At the harmonic transition-state theory on rev-vdW-DF2 level, ScCl3* + H* → ScCl2* + HCl* on Al3Sc(111) (Al/Sc termination) (remark: this method missed its lab check on barriers; no saddle, and the path may rise further) shows a base-10 logarithm of the per-site forward rate constant in s⁻¹ at 200 °C and unit coverages of -11.6, a base-10 logarithm of the per-site forward rate constant in s⁻¹ at 300 °C and unit coverages of -7.0, a base-10 logarithm of the per-site forward rate constant in s⁻¹ at 400 °C and unit coverages of -3.8 and a log10 kb (s⁻¹ per site, unit coverages) at 300 °C of 12.8.
According to harmonic transition-state theory on optB88-vdW//rev-vdW-DF2, the reaction TaH(Cp)* → Ta(Cp)* + H* on Si-terminated TaSi2(10-12) (remark: the same calculation in rev-vdW-DF2 missed its lab check on barriers) has a 200 °C forward rate constant, log10(k/s⁻¹) of 7.6, a 300 °C forward rate constant, log10(k/s⁻¹) of 8.6, a 400 °C forward rate constant, log10(k/s⁻¹) of 9.4 and a log10 kb (s⁻¹ per site, unit coverages) at 300 °C of 9.1.
According to harmonic transition-state theory on optB88-vdW//rev-vdW-DF2, cyclo[C(C(C)(CH3))CHCHC(C)CHCH](ads) → cyclo[C(C(C)(CH3))CHCC(C)CHCH](ads) + H(ads) on Ru(10-11) (remark: the same calculation in rev-vdW-DF2 missed its lab check on barriers) has a 200 °C forward rate constant, log10(k/s⁻¹) of 6.1, a 300 °C forward rate constant, log10(k/s⁻¹) of 7.3, a 400 °C forward rate constant, log10(k/s⁻¹) of 8.2 and a log10 kb (s⁻¹ per site, unit coverages) at 300 °C of 7.7.
According to harmonic transition-state theory on optB88-vdW//rev-vdW-DF2, the cleavage of one Al–I bond of Al(acac)I2* to yield Al(acac)I* and I* on the Al/Co-terminated (110) surface of CoAl (acac: acetylacetonate) (remark: the same calculation in rev-vdW-DF2 missed its lab check on barriers; an adsorbate has partly split; the barrier may be far too high, as the path may not begin at the reactant's lowest pose) has a 200 °C forward rate constant, log10(k/s⁻¹) of 0.7, a 300 °C forward rate constant, log10(k/s⁻¹) of 2.4 and a 400 °C forward rate constant, log10(k/s⁻¹) of 3.7.
At the harmonic transition-state theory on r2SCAN+rVV10//rev-vdW-DF2 level, the surface reaction TiCl4* + AlCl3* → AlCl4* + TiCl3* on the Al-terminated γ-TiAl(110) surface (remark: the same calculation in rev-vdW-DF2 missed its lab check on barriers; close to its periodic image, so may depend on the cell's size; the slab's lower magnetic state isn't used) shows a base-10 logarithm of the per-site forward rate constant in s⁻¹ at 200 °C and unit coverages of 1.9, a base-10 logarithm of the per-site forward rate constant in s⁻¹ at 300 °C and unit coverages of 3.8 and a base-10 logarithm of the per-site forward rate constant in s⁻¹ at 400 °C and unit coverages of 5.1.
According to harmonic transition-state theory on r2SCAN+rVV10//rev-vdW-DF2, splitting of chemisorbed CH3CH(CH3)OH into adsorbed CH3CH(CH3)O and a hydrogen adatom on Si-terminated C54-type TiSi2(111) (remark: the same calculation in rev-vdW-DF2 missed its lab check on barriers) has a 200 °C forward rate constant, log10(k/s⁻¹) of 9.3, a 300 °C forward rate constant, log10(k/s⁻¹) of 9.8, a 400 °C forward rate constant, log10(k/s⁻¹) of 10.2, a log10 kb (s⁻¹ per site, unit coverages) at 300 °C of 1.5 and a common logarithm of the reaction probability per molecule striking the surface from the gas at 300 °C of -1.9.
According to harmonic transition-state theory on rev-vdW-DF2, C2(ads) → 2 C(ads) on Ni(111) (remark: this method missed its lab check on barriers) has a 200 °C forward rate constant, log10(k/s⁻¹) of -2.3, a 300 °C forward rate constant, log10(k/s⁻¹) of 0.4, a 400 °C forward rate constant, log10(k/s⁻¹) of 2.3 and a log10 kb (s⁻¹ per site, unit coverages) at 300 °C of 3.7.
At the harmonic transition-state theory on r2SCAN+rVV10//rev-vdW-DF2 level, splitting of AlH(CH3)2Cl* into AlH(CH3)Cl* + CH3* on the mixed aluminum/nickel-terminated NiAl(110) surface (remark: the same calculation in rev-vdW-DF2 missed its lab check on barriers; an earlier saddle may be higher) shows a 200 °C forward rate constant, log10(k/s⁻¹) of 8.9, a 300 °C forward rate constant, log10(k/s⁻¹) of 9.3, a 400 °C forward rate constant, log10(k/s⁻¹) of 9.7 and a log10 kb (s⁻¹ per site, unit coverages) at 300 °C of 1.9.
According to harmonic transition-state theory on rev-vdW-DF2, the elementary step CH3C* + * → CH3* + C* on Pt(111) (remark: this method missed its lab check on barriers) has a 200 °C forward rate constant, log10(k/s⁻¹) of -5.5, a 300 °C forward rate constant, log10(k/s⁻¹) of -2.3, a 400 °C forward rate constant, log10(k/s⁻¹) of 0.1 and a log10 kb (s⁻¹ per site, unit coverages) at 300 °C of 4.4.
At the harmonic transition-state theory on optB88-vdW//rev-vdW-DF2 level, the reaction W(CH3C(CH2)(CH3)N)((CH3)3CN)(N(CH3)2)2* → W((CH3)3CN)(N(CH3)2)2* + CH3C(CH2)(CH3)N* on W(110) (remark: the same calculation in rev-vdW-DF2 missed its lab check on barriers; no saddle, as the path falls straight to the products) shows a 200 °C forward rate constant, log10(k/s⁻¹) of 8.7, a 300 °C forward rate constant, log10(k/s⁻¹) of 9.5, a 400 °C forward rate constant, log10(k/s⁻¹) of 10.0 and a log10 kb (s⁻¹ per site, unit coverages) at 300 °C of -1.9.
According to harmonic transition-state theory on optB88-vdW//rev-vdW-DF2, *HCOOH + *Cl → *HCOO + *HCl on Cu(111) (remark: the same calculation in rev-vdW-DF2 missed its lab check on barriers) has a base-10 logarithm of the per-site forward rate constant in s⁻¹ at 200 °C and unit coverages of 7.0, a base-10 logarithm of the per-site forward rate constant in s⁻¹ at 300 °C and unit coverages of 8.1, a base-10 logarithm of the per-site forward rate constant in s⁻¹ at 400 °C and unit coverages of 8.8 and a log10 kb (s⁻¹ per site, unit coverages) at 300 °C of 12.2.
According to harmonic transition-state theory on optB88-vdW//rev-vdW-DF2, the reaction Al(C2H5)Cl2* → AlCl2* + C2H5* on Al-terminated Al3Ti(110) (remark: the same calculation in rev-vdW-DF2 missed its lab check on barriers) has a 200 °C forward rate constant, log10(k/s⁻¹) of 8.0, a 300 °C forward rate constant, log10(k/s⁻¹) of 8.8, a 400 °C forward rate constant, log10(k/s⁻¹) of 9.3, a log10 kb (s⁻¹ per site, unit coverages) at 300 °C of 11.0 and a common logarithm of the reaction probability per molecule striking the surface from the gas at 300 °C of 0.0.
According to harmonic transition-state theory on r2SCAN+rVV10//rev-vdW-DF2, SiBrCl* → SiBr* + Cl* on the Si-terminated tetragonal MoSi2(112) surface (remark: the same calculation in rev-vdW-DF2 missed its lab check on barriers) has a 200 °C forward rate constant, log10(k/s⁻¹) of 8.8, a 300 °C forward rate constant, log10(k/s⁻¹) of 9.4 and a 400 °C forward rate constant, log10(k/s⁻¹) of 9.9.
According to harmonic transition-state theory on r2SCAN+rVV10//rev-vdW-DF2, CH3OH_ads → CH3O_ads + H_ads on aluminum-terminated Al3Ta(110) (remark: the same calculation in rev-vdW-DF2 missed its lab check on barriers) has a 200 °C forward rate constant, log10(k/s⁻¹) of 8.8, a 300 °C forward rate constant, log10(k/s⁻¹) of 9.5, a 400 °C forward rate constant, log10(k/s⁻¹) of 10.0, a log10 kb (s⁻¹ per site, unit coverages) at 300 °C of 1.8 and a common logarithm of the reaction probability per molecule striking the surface from the gas at 300 °C of -0.2.
At the harmonic transition-state theory on rev-vdW-DF2 level, CH3OH* → CH3* + OH* on Rh(211) (remark: this method missed its lab check on barriers; a lower path, on which other bonds change too, may exist) shows a 200 °C forward rate constant, log10(k/s⁻¹) of -0.8, a 300 °C forward rate constant, log10(k/s⁻¹) of 1.6, a 400 °C forward rate constant, log10(k/s⁻¹) of 3.3, a log10 kb (s⁻¹ per site, unit coverages) at 300 °C of -6.8 and a common logarithm of the reaction probability per molecule striking the surface from the gas at 300 °C of -7.5.
At the harmonic transition-state theory on rev-vdW-DF2 level, splitting of Ir(CH3)F5* into IrF5* + CH3* on the mixed aluminum/iridium-terminated IrAl(110) surface (remark: this method missed its lab check on barriers; only an estimate, as no saddle converged) shows a 200 °C forward rate constant, log10(k/s⁻¹) of 1.7, a 300 °C forward rate constant, log10(k/s⁻¹) of 3.6, a 400 °C forward rate constant, log10(k/s⁻¹) of 5.0 and a log10 kb (s⁻¹ per site, unit coverages) at 300 °C of -7.3.
At the harmonic transition-state theory on optB88-vdW//rev-vdW-DF2 level, *MoO2Br2 → *MoO2Br + *Br on Mo(110) predosed with bromine to 5.3 atoms nm⁻² (A = 1.12 nm²) (remark: the same calculation in rev-vdW-DF2 missed its lab check on clean surfaces' barriers; the layer rearranges into a higher form than its reference, and a lower one may exist; the barrier may be too high, as the path starts above the reactants' lowest state; may be too fast, as any rise to the separated fragments isn't counted) shows a 200 °C forward rate constant, log10(k/s⁻¹) of 7.8, a 300 °C forward rate constant, log10(k/s⁻¹) of 8.6 and a 400 °C forward rate constant, log10(k/s⁻¹) of 9.2.
According to harmonic transition-state theory on r2SCAN+rVV10//rev-vdW-DF2, Al(CH3)(ads) → Al(ads) + CH3(ads) on Co(0001) (remark: the same calculation in rev-vdW-DF2 missed its lab check on barriers) has a 200 °C forward rate constant, log10(k/s⁻¹) of -1.2, a 300 °C forward rate constant, log10(k/s⁻¹) of 1.0, a 400 °C forward rate constant, log10(k/s⁻¹) of 2.5 and a log10 kb (s⁻¹ per site, unit coverages) at 300 °C of 8.5.
At the harmonic transition-state theory on rev-vdW-DF2 level, CH3CH2C* → CH3CHC* + H* on the Sc/Si-terminated ScSi(010) surface (lattice constants c < a < b) (remark: this method missed its lab check on barriers; the program warned about an electronic state) shows a 200 °C forward rate constant, log10(k/s⁻¹) of 7.2, a 300 °C forward rate constant, log10(k/s⁻¹) of 8.2 and a 400 °C forward rate constant, log10(k/s⁻¹) of 9.0.
According to harmonic transition-state theory on RPBE//rev-vdW-DF2, the reaction cyclo[CH2CH2CH2CH2CH]* → cyclo[CH2CH2CH2CHCH]* + H* on Si-terminated TiSi(210) (axes b < c < a) has a 200 °C forward rate constant, log10(k/s⁻¹) of 7.3, a 300 °C forward rate constant, log10(k/s⁻¹) of 8.3, a 400 °C forward rate constant, log10(k/s⁻¹) of 9.0 and a log10 kb (s⁻¹ per site, unit coverages) at 300 °C of 8.6.
According to harmonic transition-state theory on optB88-vdW//rev-vdW-DF2, the reaction CH3CH* → CH2CH* + H* on Si-terminated IrSi(011) (axes b < a < c) (remark: the same calculation in rev-vdW-DF2 missed its lab check on barriers) has a 200 °C forward rate constant, log10(k/s⁻¹) of 3.8, a 300 °C forward rate constant, log10(k/s⁻¹) of 5.5, a 400 °C forward rate constant, log10(k/s⁻¹) of 6.6 and a log10 kb (s⁻¹ per site, unit coverages) at 300 °C of 6.6.
According to harmonic transition-state theory on RPBE//rev-vdW-DF2, the reaction Cu(P(CH3)3)* → Cu* + P(CH3)3* on Al-terminated θ-CuAl2(001) precovered with 10.9 Al per nm² (1.46 nm² cell) has a 200 °C forward rate constant, log10(k/s⁻¹) of 5.7, a 300 °C forward rate constant, log10(k/s⁻¹) of 7.0, a 400 °C forward rate constant, log10(k/s⁻¹) of 7.9 and a log10 kb (s⁻¹ per site, unit coverages) at 300 °C of 5.0.
According to harmonic transition-state theory on optB88-vdW//rev-vdW-DF2, *CH3CH2O → *CH3CHO + *H over Ir(111) (remark: the same calculation in rev-vdW-DF2 missed its lab check on barriers) has a 200 °C forward rate constant, log10(k/s⁻¹) of 12.0, a 300 °C forward rate constant, log10(k/s⁻¹) of 12.2, a 400 °C forward rate constant, log10(k/s⁻¹) of 12.3 and a log10 kb (s⁻¹ per site, unit coverages) at 300 °C of 9.1.
At the harmonic transition-state theory on RPBE//rev-vdW-DF2 level, the dissociation of adsorbed CH2C into adsorbed CHC and H on the Hf/N-terminated HfN(100) surface (remark: the program warned about an electronic state) shows a 200 °C forward rate constant, log10(k/s⁻¹) of 11.1, a 300 °C forward rate constant, log10(k/s⁻¹) of 11.5, a 400 °C forward rate constant, log10(k/s⁻¹) of 11.8 and a log10 kb (s⁻¹ per site, unit coverages) at 300 °C of 6.5.
According to harmonic transition-state theory on RPBE//rev-vdW-DF2, Ta(NH)F5_ads → Ta(HF)NF4_ads on TaN(10-11) (ε phase, N surface termination) (remark: a lower path, on which other bonds change too, may exist; the barrier may be far too high, as the path may not begin at the reactant's lowest pose; only an estimate, as no saddle converged) has a 200 °C forward rate constant, log10(k/s⁻¹) of -4.1, a 300 °C forward rate constant, log10(k/s⁻¹) of -1.0, a 400 °C forward rate constant, log10(k/s⁻¹) of 1.3 and a log10 of the reverse rate coefficient in s⁻¹ at 300 °C of 4.7.
According to harmonic transition-state theory on optB88-vdW//rev-vdW-DF2, dissociation of adsorbed CH3CH(CH3)NC(CH3)NC(CH2)CH3 into adsorbed CH3C(CH2)NC(CH3)NC(CH3)CH3 and an adsorbed H atom on Ni-terminated δ-Ni2Si(100) (axes b < a < c) (remark: the same calculation in rev-vdW-DF2 missed its lab check on barriers) has a 200 °C forward rate constant, log10(k/s⁻¹) of 3.1, a 300 °C forward rate constant, log10(k/s⁻¹) of 4.8, a 400 °C forward rate constant, log10(k/s⁻¹) of 6.1 and a log10 kb (s⁻¹ per site, unit coverages) at 300 °C of 7.4.
According to harmonic transition-state theory on rev-vdW-DF2, the dissociation of adsorbed C2H4 into adsorbed CH2CH and H on the N/Ti-terminated TiN(100) surface (remark: this method missed its lab check on barriers) has a 200 °C forward rate constant, log10(k/s⁻¹) of -1.1, a 300 °C forward rate constant, log10(k/s⁻¹) of 1.2, a 400 °C forward rate constant, log10(k/s⁻¹) of 2.9, a log10 kb (s⁻¹ per site, unit coverages) at 300 °C of 8.8 and a common logarithm of the reaction probability per molecule striking the surface from the gas at 300 °C of -10.7.
At the harmonic transition-state theory on r2SCAN+rVV10//rev-vdW-DF2 level, the dissociation of Al(CH3CH(CH2)CH3)3Cl* into Al(CH3CH(CH2)CH3)2Cl* and CH3CH(CH2)CH3* on Al-terminated RuAl(100) (remark: the same calculation in rev-vdW-DF2 missed its lab check on barriers; only an estimate, as no saddle converged) shows a 200 °C forward rate constant, log10(k/s⁻¹) of 3.7, a 300 °C forward rate constant, log10(k/s⁻¹) of 5.5, a 400 °C forward rate constant, log10(k/s⁻¹) of 6.7 and a log10 kb (s⁻¹ per site, unit coverages) at 300 °C of 1.2.
According to harmonic transition-state theory on rev-vdW-DF2, the surface reaction SiClN(CH3)2_ads → N(CH3)2_ads + SiCl_ads on NiSi2(111), Si termination (remark: this method missed its lab check on barriers) has a 200 °C forward rate constant, log10(k/s⁻¹) of 9.8, a 300 °C forward rate constant, log10(k/s⁻¹) of 10.5, a 400 °C forward rate constant, log10(k/s⁻¹) of 11.0 and a log10 kb (s⁻¹ per site, unit coverages) at 300 °C of 10.8.
According to harmonic transition-state theory on r2SCAN+rVV10//rev-vdW-DF2, Mo(NH2)Br* dissociation to Mo(NH2)* and Br* on the Mo/N termination of β-Mo2N(001) (remark: the same calculation in rev-vdW-DF2 missed its lab check on barriers; the program warned about an electronic state) has a 200 °C forward rate constant, log10(k/s⁻¹) of 7.6, a 300 °C forward rate constant, log10(k/s⁻¹) of 8.5 and a 400 °C forward rate constant, log10(k/s⁻¹) of 9.2.
At the harmonic transition-state theory on optB88-vdW//rev-vdW-DF2 level, the reaction SiCl2N(C(CH3)(NCH3))(CH3)* → SiClN(C(CH3)(NCH3))(CH3)* + Cl* on Ni/Si-terminated NiSi(111) (remark: the same calculation in rev-vdW-DF2 missed its lab check on barriers) shows a 200 °C forward rate constant, log10(k/s⁻¹) of 8.8, a 300 °C forward rate constant, log10(k/s⁻¹) of 9.8, a 400 °C forward rate constant, log10(k/s⁻¹) of 10.6 and a log10 kb (s⁻¹ per site, unit coverages) at 300 °C of 7.2.